First-principles data

According to r2SCAN ΔSCF on r2SCAN+rVV10 geometries, an O atom (bonded to C and Si; accepting an H bond from O) of intact adsorbed (3-aminopropyl)triethoxysilane on hydroxylated monoclinic HfO2(-111), with 2.3 terminal OH and 2.3 bridging OH per nm² (coverage 0.76 per nm²) (remark: its lab check passed, but had no case like this; partly dissociated, with a bond stretched by over 18%; a bond of the surface opens) has a core-level O 1s binding energy (from the vacuum level of the adsorbate-free surface, calibrated to one measured line) of 536.89 eV, a core-level O 1s binding-energy shift (relative to the substrate's own line) of 1.69 eV, an initial-state part of the O 1s shift (relative to the substrate's own line) of 0.49 eV and a final-state (screening) part of the O 1s shift (relative to the substrate's own line) of 1.20 eV. According to r2SCAN ΔSCF on r2SCAN+rVV10 geometries, a surface O atom (bonded to 2 Al, and to Ti of the adsorbate; 1.8 Å below the adsorbate-free surface's top heavy atom) beside intact adsorbed TiBr4 on a-Al₂O₃ functionalized with OH at 7.2 groups/nm² (coverage = 0.90/nm2) (remark: its lab check passed, but had no case like this; one small patch, and a learned potential made the glass; the surface is metastable, as it has a lower form; partly dissociated, with a bond stretched by over 18%; a bond of the surface opens) has a core-level O 1s binding energy (from the vacuum level of the adsorbate-free surface, calibrated to one measured line) of 535.52 eV, a core-level O 1s binding-energy shift (relative to the substrate's own line) of -0.51 eV, an initial-state part of the O 1s shift (relative to the substrate's own line) of 0.24 eV and a final-state (screening) part of the O 1s shift (relative to the substrate's own line) of -0.75 eV. At the HSE06 ΔSCF on r2SCAN+rVV10 geometries level, a surface O atom (bonded to H and Si, and to B of the adsorbate; 0.3 Å below the adsorbate-free surface's top heavy atom) beside intact adsorbed BCl3 on dried amorphous SiO2, with strained, exposed Si and 1.4 free OH per nm² (coverage 0.69 per nm²) (remark: its lab check passed, but had no case like this; one small patch, and a learned potential made the glass; the surface is metastable, as it has a lower form; at best metastable, as a reacted form is lower) shows a core-level O 1s binding energy (from the vacuum level of the adsorbate-free surface, calibrated to one measured line) of 540.44 eV and a core-level O 1s binding-energy shift (relative to the substrate's own line) of 2.28 eV. According to HSE06 ΔSCF on r2SCAN+rVV10 geometries, a surface O atom (bonded to 2 H and In; donating an H bond to Cl, donating an H bond to O; 0.3 Å above the adsorbate-free surface's top heavy atom) beside intact adsorbed ZrCl4 on a-InGaZnO₄ functionalized with OH at 6.9 groups/nm² (coverage = 0.86/nm2) (remark: its lab check passed, but had no case like this; one small patch, and a learned potential made the glass; the surface is metastable, as it has a lower form; a bond of the surface opens) has a core-level O 1s binding energy (from the vacuum level of the adsorbate-free surface, calibrated to one measured line) of 537.81 eV and a core-level O 1s binding-energy shift (relative to the substrate's own line) of 3.27 eV. According to r2SCAN ΔSCF on r2SCAN+rVV10 geometries, an O atom (bonded to N) of intact adsorbed NO on H/Ru(0001) (1 ML, fcc hollow) (coverage = 0.99/nm2) (remark: a bond of the surface opens) has a core-level O 1s binding energy (from the Fermi level, calibrated to one measured line) of 530.44 eV.